Simulation summary

hybrid DFT (HSE06) predicts that Fe on Si's site in 3C-SiC in F-43m (3C polytype, charge 0, spin 2, about C3v symmetry, nucleus: C with 3 Si at 1.88 to 1.90 Å and 1 Fe at 1.99 Å, 1.99 Å from the atom with the most spin) (remark: may be spin-contaminated) has an isotropic ¹³C hyperfine coupling constant of -9.36 MHz, a dipolar part of the ¹³C hyperfine interaction, (A∥ − A_iso)/2 of -5.16 MHz, a N↑ − N↓ in the atom's Voronoi cell of -0.205 electrons, a Ns↑ − Ns↓ in the atom's PAW sphere of -0.010 electrons and a site-projected net spin of p character (PAW sphere) of -0.128 electrons.